{"formula": "Li2O(001) surface", "sg": "P42/mnm, tetragonal", "case": "thickness t = 9.2 Å", "xc": "r²SCAN", "ionization potential (IP) [eV]": 5.02}
{"formula": "Li5CuO4(100) surface", "sg": "P-1, triclinic", "case": "thickness t = 13.2 Å", "xc": "r²SCAN", "ionization potential (IP) [eV]": 4.49}
{"formula": "Ge6SiC(11-20) surface", "sg": "R3m, rhombohedral", "case": "thickness t = 9.5 Å", "xc": "HISS", "remark": "doubtful: this k-mesh is coarse for a metal", "ionization potential (IP) [eV]": 5.05}
{"formula": "InGaSTe", "case": "neutral Te-on-S antisite in a sheet, 36-atom cell", "xc": "GGA-PBEsol", "remark": "doubtful", "ionization potential (IP) [eV]": 5.88}
{"formula": "In2Ga2Se3Te", "case": "neutral selenium vacancy (site 2 of 3) in a sheet, cell size N_atoms = 32", "xc": "HISS+SOC", "remark": "doubtful", "ionization potential (IP) [eV]": 6.04}
{"formula": "Pb3CdSeTe3(010) surface", "sg": "Amm2, orthorhombic", "case": "thickness t = 17.6 Å", "xc": "HSE", "ionization potential (IP) [eV]": 4.83}
{"formula": "BaAgBi(100) surface", "sg": "P4/nmm, tetragonal", "case": "thickness t = 5.0 Å", "xc": "r²SCAN+D3(BJ)-ATM", "ionization potential (IP) [eV]": 2.69}
{"formula": "CsBr2(110) surface", "sg": "I4/mmm, tetragonal", "case": "thickness t = 3.4 Å", "xc": "HSE", "ionization potential (IP) [eV]": 6.18}
{"formula": "InAlCl6", "sg": "C2, monoclinic", "case": "nanosheet, thickness of 3 layers", "xc": "rVV10", "ionization potential (IP) [eV]": 7.95}
{"formula": "sanguite (KCuCl3)", "case": "(010) slab, thickness t = 13.7 Å", "xc": "vdW-DF2", "remark": "not the ground state", "ionization potential (IP) [eV]": 5.85}
{"formula": "LaBiO2Se(010) surface", "sg": "P21/m, monoclinic", "case": "thickness t = 6.1 Å", "xc": "PBEsol+D3", "ionization potential (IP) [eV]": 4.19}
{"formula": "K4AgCl5(100) surface", "sg": "I4, tetragonal", "case": "thickness t = 4.8 Å", "xc": "PBEsol+D3", "ionization potential (IP) [eV]": 4.80}